DFT results

| formula | symmetry | case | method | mean atomic volume [A^3/atom] |
|---|---|---|---|---|
| Tl2Ga2SeTe3 | No. 25 | P = 4.5 GPa | DFT-PBEsol | 24.7 |
| Zr3TiO8 | No. 221 | - | AM05 | 10.4 |
| MnHg2Pb2 | No. 69 | - | DFT-PBEsol | 25.2 |
| Na6ZnGa2 | No. 166 | - | PET-MAD-S 1.6 (machine-learned potential) | 26.2 |
| MoVN2 | No. 123 | - | MACE-MPA-0 (machine-learned potential) | 9.4 |
| InAlPBi | No. 160 | biaxially strained by -3% in the (0001) plane | DFT-PBEsol | 27.2 |
| InAl2GaAs3Sb | No. 1 | - | DFT-PBEsol | 25.5 |
| Cd2STe | No. 156 | - | Stillinger-Weber (force field) | 29.1 |
| Ta3Pt3Ge2Si | P-6 | - | MACE-MPA-0 (machine-learned potential) | 15.9 |
| Ag4InGe | P-6m2 | - | PET-MAD-S 1.6 (machine-learned potential) | 18.6 |
| BeEr3CrS7 | P63 | - | DFT-PBE | 19.5 |
| Ag3Al4 | No. 38 | - | DFT-PBE | 17.4 |